First-principles data

When NaAg2InCl6 (R3) is calculated with GW (G₀W₀@r²SCAN), the calculated band gap is 4.1 eV.
We ran DFT-r2SCAN on MgZnS2 (Pna21) ((001) biaxial strain, ε = +0.5%) and found that its lattice constant a is 6.809 Å, its lattice constant b is 7.880 Å, its lattice constant c is 6.337 Å, its density is 3.004 g/cm³, its mean distance to the nearest neighbour is 2.370 Å and its shortest distance from Mg to its first shell of neighbours is 2.444 Å.
We ran SCAN on Lu2AlGaN4 (C2/m) and found that its calculated smallest direct gap is 2.117 eV.
When Nb2N (R-3m) (P = 8 GPa) is calculated with DFT (LDA), the density of states within about 0.2 eV of the Fermi level is 0.679 states/eV per atom and the mean Fermi velocity is 4.432 10⁵ m/s.
When gamma-Ge3N4 (P = 10 GPa) is calculated with r²SCAN+D3(BJ), the volume is 9 Å³ per atom.
We ran DFT-HSE06 on Y3PdZn2 (P4/mmm) and found that its volume is 23 Å³ per atom.
When TaMoS3Te (P3m1) is calculated with rVV10, the bulk modulus is 54 GPa.
We ran MACE-MPA-0 (machine-learned potential) on Na2Pd3O4 (Immm) (+1% strain applied along the [001] axis) and found that its lowest optical phonon at the zone centre (negative if imaginary) is 76.23 cm⁻¹.